{"compound": "the gas-phase dissociative ionization e⁻ + RhCp(CO)2 → RhCp(CO) + CO⁺ + 2 e⁻", "method": "ωB97M-V//ωB97X-D3(BJ)", "remark": "not checked against measurements; a ground state's spin is unsure", "reaction threshold energy from thermochemistry at 0 K [eV]": 16.34}
{"compound": "CoSi2", "space_group": "No. 225", "system": "silver-on-cobalt substitution", "method": "PBEsol on r2SCAN geometries", "remark": "not checked against measurements", "Ag impurity formation energy, referenced to bulk Ag and bulk Co [eV]": 2.89}
{"compound": "dissociation of adsorbed CH2NH into adsorbed CHNH and H on Ru(10-11)", "method": "harmonic transition-state theory on rev-vdW-DF2", "remark": "this method missed its lab check on barriers", "log10 k_fwd (s⁻¹) at 200 °C": 12.6, "log10 k_fwd (s⁻¹) at 300 °C": 12.7, "log10 k_fwd (s⁻¹) at 400 °C": 12.8, "log10 of the reverse rate constant in s⁻¹ at 300 °C, per site at unit coverages": 7.3, "log₁₀ of the surface reaction probability per collision from the gas phase at 300 °C": 0.0}
{"compound": "quartz (SiO2)", "space_group": "No. 154", "system": "native oxygen interstitial paired with a hafnium-on-silicon substitution, charge -1, spin 1/2, about C1 symmetry, nucleus: Hf with 5 O at 1.94 to 2.05 Å, part of the defect, 2.04 Å from the atom with the most spin", "method": "r2SCAN on HSE06 geometries", "remark": "the isotropic part lacks core polarization", "¹⁷⁷Hf Fermi contact hyperfine interaction [MHz]": -38.9, "axial part (A∥ − A_iso)/2 of the ¹⁷⁷Hf hyperfine tensor [MHz]": 0.91}
{"compound": "low-density non-crystalline InGaZnO4 (mass density 5.53 g/cm³)", "system": "O atom (bonded to 3 Ga; 2.58 Å from the defect) at an O vacancy (charge +2; the missing O was bonded to 1 Ga and 3 Zn; nearest metals Ga at 2.3 Å, Zn at 2.6 Å, Zn at 3.1 Å, Zn at 3.5 Å and Ga at 3.6 Å)", "method": "HSE06 on r2SCAN geometries", "remark": "such values missed their lab check; a learned potential made the glass", "nuclear quadrupole coupling constant C_Q of ¹⁷O [MHz]": 5.49}
{"compound": "Ge (Fd-3m) with Te on 0.463% of the Ge sites (2.0×10²⁰ cm⁻³)", "system": "periodic array of neutral dopants, at the undoped r2SCAN lattice, no spin-orbit coupling, conduction band edge taken at L", "method": "DFT-r2SCAN", "remark": "not checked against measurements; its carriers are neither clearly free nor bound", "mag. moment/dopant [Bohr magnetons]": 0.19, "local magnetic moment of Te [Bohr magnetons]": 0.01, "magnetic moment on the atoms neighboring Te [Bohr magnetons]": 0.05}
{"compound": "bimolecular gas-phase abstraction step H + HfCl4 → HfCl3 + HCl", "method": "transition-state theory with Eckart tunneling on PBE0-D3(BJ)//ωB97X-D3(BJ)", "remark": "not checked against measurements; strong spin-orbit coupling is left out", "log10 rate constant (cm3 molecule-1 s-1, 100 °C, high-P limit)": -19.5, "log10 rate constant (cm3 molecule-1 s-1, 200 °C, high-P limit)": -17.4, "log10 rate constant (cm3 molecule-1 s-1, 300 °C, high-P limit)": -16.0, "log10 rate constant (cm3 molecule-1 s-1, 400 °C, high-P limit)": -15.0}
{"compound": "H2SO4-mediated Si–O bond hydrolysis in Si(OH)3–OSi(OH)3 (SiO2 cluster model) in water", "system": "reactants plus 3 explicit H2O, preformed etchant complex conc. 1 M, associative mechanism", "method": "ωB97M-V/C-PCM//B3LYP-D4", "remark": "this method missed its lab check; in ωB97M-V/SMD it lies below a neighboring minimum, so is no barrier from that side", "first transition-state free energy referenced to the reactants at infinite separation (silicon–oxygen bond formation, 25 °C) [kJ mol⁻¹]": 51.2}
{"compound": "W(110) with adsorbed CH2NC", "method": "RPBE//rev-vdW-DF2", "remark": "the same calculation in rev-vdW-DF2 missed its lab check", "formation energy relative to CH4(g), NH3(g) and H2(g) [eV]": 2.85}
{"compound": "electron-induced dipolar dissociation of gaseous RhCl(PF3)2 into Cl⁻ and Rh(PF3)2⁺", "method": "r2SCAN-D4//ωB97X-D3(BJ)", "remark": "not checked against measurements", "reaction threshold energy from thermochemistry at 0 K [eV]": 7.75}
{"compound": "thermal ALD of NiSi2 on Si-terminated NiSi2(111) from NiCp2, then SiH4, then H2", "system": "doses: 10 Pa for 2 s then 100 Pa for 10 s then 100 Pa for 10 s, with 5 s purges", "method": "a mean-field microkinetic model on r2SCAN+rVV10//rev-vdW-DF2 (worse than guessing on published processes)", "remark": "this model missed its lab check; growth from the precursor alone may be false; the model has no sink for the precursor's carbon, so any that stays limits growth; self-limited growth", "net number of Ni atoms deposited per unit area per cycle at 400 °C [atoms/nm²]": 3.0, "net number of Si atoms deposited per unit area per cycle at 400 °C [atoms/nm²]": 6.0}
{"compound": "bare NiSi(010), in the setting Pnma, whose b is the shortest axis", "system": "surface Ni atom (bonded to 4 Si, and to Ga of the adsorbate; 0.1 Å below the adsorbate-free surface's top heavy atom) beside reacted GaMe3 (split into CH3Ga (on Ni and Si) and 2 × CH3 (on Si)), coverage 0.89 per nm²", "method": "r2SCAN ΔSCF on r2SCAN+rVV10 geometries", "remark": "its lab check passed, but had no case like this; the thin slab distorts; the surface is metastable, as it has a lower form; other products may be lower", "Ni 2p3/2 relative binding energy (substrate line set to zero) [eV]": -0.57, "Ni 2p3/2 XPS shift due to initial-state effects, measured from the substrate's own peak [eV]": -0.62, "final-state contribution to the Ni 2p3/2 core-level shift relative to the substrate peak [eV]": 0.05}
{"compound": "Sc-substituted GaN in the layered hexagonal phase, kept flat, with Sc at 41.7% cation-site occupancy", "system": "lattice-matched in plane to wurtzite (0001), biaxially strained by -2%, one SQS supercell (Ga28Sc20N48)", "method": "r2SCAN+rVV10", "cell volume normalized per cation site [Å3]": 22.86, "c/a ratio": 1.515, "mean of the two in-plane normal stresses (positive in tension) [GPa]": -31.2}
{"compound": "wurtzite AlN", "space_group": "P63mc", "system": "interstitial P", "method": "r2SCAN with HSE06 band edges", "remark": "a lower state may be missing; an unsure finite-size correction; the host's gap may be too narrow", "transition level (5+/3+) above Ev [eV]": 1.23, "transition level (5+/3+) below Ec [eV]": 4.37, "transition level (3+/1+) above Ev [eV]": 2.09, "transition level (3+/1+) below Ec [eV]": 3.51}
{"compound": "oxyvanite (V3O5)", "method": "rev-vdW-DF2", "remark": "open d shells are described poorly without a U", "minimum O-O distance [angstrom]": 2.600, "minimum O-V distance [angstrom]": 1.839, "minimum V-V distance [angstrom]": 2.775}
{"compound": "monoclinic (P21/c) HfO2 with Ba on 3.12% of the cation sites and compensating vacancies on 1.56% of the O sites", "system": "clamped to the polar phase's (001) plane at -2% biaxial strain, in its own lowest orientation, one quasi-random Hf31BaO63 cell", "method": "r2SCAN+rVV10", "remark": "not checked against measurements", "average clamped static dielectric constant": 16.8, "static κ normal to the film at fixed strain, long axis out-of-plane, 2-fold axis in-plane": 14.9, "orientationally averaged ε∞": 4.61, "lowest principal static dielectric constant at constant strain": 14.3, "intermediate principal low-frequency dielectric constant at constant strain, ionic plus electronic": 17.8, "highest principal static k value at fixed strain": 18.3}
{"compound": "gas-phase addition of SiH4 to WO2Cl2 to form WO(SiH3)(OH)Cl2", "method": "transition-state theory with Eckart tunneling on CCSD(T)//ωB97X-D3(BJ)", "remark": "not checked against measurements; may be far slower at low pressure; its basis overbinds saddles with such heavy atoms, so the barrier is probably too low", "log10 rate constant (cm3 molecule-1 s-1, 100 °C, high-P limit)": -36.0, "log10 rate constant (cm3 molecule-1 s-1, 200 °C, high-P limit)": -31.3, "log10 rate constant (cm3 molecule-1 s-1, 300 °C, high-P limit)": -28.1, "log10 rate constant (cm3 molecule-1 s-1, 400 °C, high-P limit)": -25.8}
{"compound": "aqueous reaction H2O + H14Si9 (SMILES [SiH2]1[SiH]2[SiH2][SiH]3[SiH2][SiH]1[SiH2][SiH]3[SiH2]2) → H16OSi9 (SMILES O[SiH]1[SiH2][SiH]2[SiH2][SiH]([SiH3])[SiH2][SiH]1[SiH2]2)", "system": "pure water as a continuum only, non-dissociated solutes at 1 mol/L", "method": "DLPNO-CCSD(T)/CBS//B3LYP-D4 plus ωB97M-V/SMD solvation", "remark": "checked against only a few measurements", "Gibbs free energy of reaction at 25 °C [kJ mol⁻¹]": -28.6}
{"compound": "InGaZnO4 (R3m) with Si on 25% of the In sites (3.1×10²¹ cm⁻³)", "system": "crystal with Ga and Zn in separate layers, periodic array of neutral dopants, at the undoped r2SCAN lattice, no spin-orbit coupling", "method": "TASK on r2SCAN geometries", "remark": "not checked against measurements", "M_rms·V_cell for dopant scattering of electrons (q = 1.12 Å⁻¹, states 2.69 eV from Ec) [eV Å³]": 18}
{"compound": "gas-phase reaction AlF3(OH2) → AlF3 + H2O", "method": "a collision-limit estimate on r2SCAN-D4//PBE0-D3(BJ)", "remark": "not checked against measurements", "log₁₀ of the upper-bound high-pressure-limit rate coefficient in s⁻¹ at 200 °C": 2.5, "log₁₀ of the upper-bound high-pressure-limit rate coefficient in s⁻¹ at 300 °C": 4.9, "log₁₀ of the upper-bound high-pressure-limit rate coefficient in s⁻¹ at 400 °C": 6.5}
{"compound": "bilayer of a-ZrO2 on top of a-Al2O3", "system": "O atom (bonded to 4 Al at 1.79 to 2.06 Å; 4.5 Å from the defect's centre; 4.1 Å into the amorphous Al2O3 from the interface) at an O vacancy (charge 0; 3.1 Å into the amorphous Al2O3 from the interface) in a stack", "method": "r2SCAN ΔSCF on HSE06 geometries", "remark": "atoms' shifts narrowly missed their lab check; one small model of the interface; includes a wider rearrangement of the stack", "XPS binding-energy shift of O 1s from the same atom's defect-free value [eV]": 0.90}
{"compound": "a-In-Zn-O (cation ratio In:Zn = 1:2)", "system": "O atom (bonded to 1 In and 3 Zn; 3.30 Å from the defect) at an O vacancy (charge 0; the missing O was bonded to 2 In and 3 Zn; nearest metals Zn at 2.0 Å, In at 2.0 Å, Zn at 2.1 Å, In at 2.2 Å and Zn at 2.5 Å)", "method": "LAK on r2SCAN geometries", "remark": "such values missed their lab check; a learned potential made the glass; it may ionize in a larger cell", "nuclear quadrupole coupling constant C_Q of ¹⁷O [MHz]": 3.91}
{"compound": "layered hexagonal (held flat) AlN with In on 16.7% of the cation sites", "system": "clamped to the wurtzite phase's (0001) plane at +2% biaxial strain, one quasi-random Al40In8N48 cell", "method": "DFT (LDA)", "remark": "not checked against measurements", "film energy relative to the wurtzite-type film [meV per formula unit]": 344.8}
{"compound": "MoO(CH3)F3(a) → MoOF3(a) + CH3(a) on the molybdenum (110) surface", "method": "harmonic transition-state theory on r2SCAN+rVV10//rev-vdW-DF2", "remark": "the same calculation in rev-vdW-DF2 missed its lab check on barriers", "log10 k_fwd (s⁻¹) at 200 °C": 10.7, "log10 k_fwd (s⁻¹) at 300 °C": 11.1, "log10 k_fwd (s⁻¹) at 400 °C": 11.5, "log10 of the reverse rate constant in s⁻¹ at 300 °C, per site at unit coverages": 4.5}
{"compound": "β-Si3N4", "space_group": "No. 176", "system": "hydrogen interstitial defect paired with a boron-on-silicon substitution, charge 0, C1 symmetry, local vibrational mode: the 4th highest of 4, in a phonon gap", "method": "DFT-r2SCAN", "remark": "its lab check passed, but had no case like this; may lie within the host's longitudinal optical band", "harmonic wavenumber ν̃ [1/cm]": 777, "harmonic wavenumber with deuterium substituted for the hydrogen atom of the defect [1/cm]": 764}
{"compound": "monoclinic HfO2", "system": "sulfur-on-oxygen substitution, O site type: 3 × Hf at mean 2.08 Å, spin polarization 0 μB at q = +6 and 1 μB at q = +5, metastable minimum used for q = +5", "method": "HISS", "remark": "it has rearranged away from the named sites; the same atoms are lower as another defect; one charge is never the lowest (negative U); an unsure charge correction", "ΔQ in the one-dimensional configuration coordinate diagram (+6/+5) [amu^½ Å]": 4.01, "maximum ionic displacement between the +6 and +5 charge states [angstrom]": 0.38}
{"compound": "dissociative electron ionisation of an isolated SiCl2(OSiH3) molecule into SiCl(OSiH3)⁺, atomic chlorine and 2 outgoing electrons", "method": "PBE0-D3(BJ)//ωB97X-D3(BJ)", "remark": "not checked against measurements", "reaction threshold energy from thermochemistry at 0 K [eV]": 11.87}
{"compound": "monoclinic ZrO2", "space_group": "No. 14", "system": "iridium-on-zirconium substitution, charge -1, atom: Zr with 7 O at 2.05 to 2.31 Å, 3.7 Å from the defect", "method": "PBEsol ΔSCF on r2SCAN geometries", "remark": "such values missed their lab check, which had only other elements", "Zr 3d binding energy shift with respect to the pristine bulk [eV]": -0.46}
{"compound": "anatase (TiO2)", "system": "titanium–oxygen divacancy, charge -2, atom: O with 2 Ti at 1.79 to 1.80 Å, 2.4 Å from the defect", "method": "DFT-r2SCAN", "remark": "HSE06 may give another structure", "net Bader charge on O in the ground state [e]": -1.05, "defect-induced change in the Bader charge on oxygen [e]": 0.11}
{"compound": "a-In-Zn-O (cation ratio In:Zn = 1:5)", "system": "O atom (bonded to 4 Zn; 2.49 Å from the defect) at interstitial H (charge -1; as H on metal; nearest metals Zn at 1.6 Å, Zn at 1.9 Å, Zn at 2.4 Å, Zn at 2.4 Å and Zn at 2.9 Å)", "method": "HSE06 on r2SCAN geometries", "remark": "such values missed their lab check; a learned potential made the glass; usually not the lowest form at this charge", "nuclear quadrupole coupling constant C_Q of ¹⁷O [MHz]": 0.98}
{"compound": "BaAg2", "space_group": "No. 191", "system": "r2SCAN-relaxed structure", "method": "r2SCAN + Boltzmann transport with a constant mean free path", "remark": "this method missed its lab check", "apparent carrier density 1/(e·abs(⟨RH⟩)) at 295 K [×10²² cm⁻³]": 0.817, "Hall mobility at 295 K normalized to a 1 nm mean free path [cm2/V·s]": 3.36}
{"compound": "the gas-phase ion-pair formation e⁻ + CF3COOH → CF2C(O)OH⁺ + F⁻ + e⁻", "system": "parent molecule: trifluoroacetic acid", "method": "ωB97M-V//ωB97X-D3(BJ)", "remark": "not checked against measurements", "reaction threshold energy from thermochemistry at 0 K [eV]": 10.54}